When HfTaSnS6 [Cm] is calculated with HSE06+D3(BJ), the near-Fermi-level density of states (DOS, window half-width ≈ 0.2 eV) is 0.151 states/eV per atom.
We ran PBEsol on BaAu3Ni2 [P6/mmm] and found that its near-Fermi-level density of states (DOS, window half-width ≈ 0.2 eV) is 0.626 states/eV per atom, its Voigt–Reuss–Hill shear modulus is 46.17 GPa, its aggregate Young's modulus Y (VRH) is 122.4 GPa, its C11 is 158.4 GPa, its C12 is 84.87 GPa and its C13 is 95.17 GPa.
We ran r2SCAN on FeSi [P21/c] (+1.6% uniaxial strain along [100]) and found that its near-Fermi-level density of states (DOS, window half-width ≈ 0.2 eV) is 0.522 states/eV per atom, its spin polarization around the Fermi energy is -82.40 %, its maximum site-projected spin moment is 1.121 Bohr magnetons, its elastic strain energy is 3.179 meV/atom and its uniaxial stress (tension positive) is 5.739 GPa.
We ran rVV10 on Ni2PtAl3 [P3m1] and found that its near-Fermi-level density of states (DOS, window half-width ≈ 0.2 eV) is 0.531 states/eV per atom.
We ran r2SCAN on Ni2CuAl4 [R3m] and found that its near-Fermi-level density of states (DOS, window half-width ≈ 0.2 eV) is 0.422 states/eV per atom.
We ran LDA (VWN) on AuCd2 [Immm] and found that its near-Fermi-level density of states (DOS, window half-width ≈ 0.2 eV) is 0.294 states/eV per atom and its Fermi velocity averaged over the Fermi surface is 12.58 10⁵ m/s.
When Co4Pd [I4/mmm] (-1.5% biaxial strain in the (100) plane) is calculated with PBEsol, the near-Fermi-level density of states (DOS, window half-width ≈ 0.2 eV) is 1.045 states/eV per atom, the spin polarization around the Fermi energy is -70.09 %, the maximum site-projected spin moment is 1.798 Bohr magnetons, the elastic strain energy is 6.739 meV/atom and the average in-plane stress (σxx + σyy)/2 (tensile > 0) is -6.676 GPa.
We ran PBEsol on Ca2Fe2Cu [Immm] (remark: not the ground state) and found that its near-Fermi-level density of states (DOS, window half-width ≈ 0.2 eV) is 1.102 states/eV per atom, its spin polarization around the Fermi energy is -61.32 %, its Voigt–Reuss–Hill shear modulus is 31.81 GPa, its aggregate Young's modulus Y (VRH) is 79.45 GPa, its maximum site-projected spin moment is 2.285 Bohr magnetons and its VRH Poisson's ratio is 0.249.
When Ca2AgPd3Al4 [P-4m2] (on the lattice of Sr2AgPd3Al4) is calculated with LDA, the near-Fermi-level density of states (DOS, window half-width ≈ 0.2 eV) is 0.507 states/eV per atom.
When Ba2MoAgO6 [C2/m] is calculated with SCAN, the near-Fermi-level density of states (DOS, window half-width ≈ 0.2 eV) is 0.321 states/eV per atom.
We ran r²SCAN+rVV10 on ordered Zr0.5Ti0.5Se1.5Te0.5 [Cm] (-3% biaxial strain in the (100) plane, other dimensions held) and found that its near-Fermi-level density of states (DOS, window half-width ≈ 0.2 eV) is 0.210 states/eV per atom, its elastic strain energy is 19.41 meV/atom and its average in-plane stress (σxx + σyy)/2 (tensile > 0) is -4.127 GPa.
We ran TM on Ge3S5Te [P3m1] (on the lattice of Hf3S5Te) and found that its near-Fermi-level density of states (DOS, window half-width ≈ 0.2 eV) is 0.253 states/eV per atom.
We ran WC on MgNi2Ga [Fm-3m] (on the lattice of MgPd2Ga) and found that its near-Fermi-level density of states (DOS, window half-width ≈ 0.2 eV) is 0.726 states/eV per atom, its Fermi velocity averaged over the Fermi surface is 4.688 10⁵ m/s and its maximum site-projected spin moment is 0.000 Bohr magnetons.
When Cd8Pb [I4/mmm] is calculated with LDA (remark: doubtful), the near-Fermi-level density of states (DOS, window half-width ≈ 0.2 eV) is 0.302 states/eV per atom.
When Ta3V3In2 [I4mm] is calculated with SOGGA, the near-Fermi-level density of states (DOS, window half-width ≈ 0.2 eV) is 0.669 states/eV per atom.
We ran r2SCAN on CdSr2RhO5 [Immm] (-1.5% biaxial strain in the (001) plane) and found that its near-Fermi-level density of states (DOS, window half-width ≈ 0.2 eV) is 0.223 states/eV per atom, its elastic strain energy is 5.568 meV/atom and its average in-plane stress (σxx + σyy)/2 (tensile > 0) is -4.166 GPa.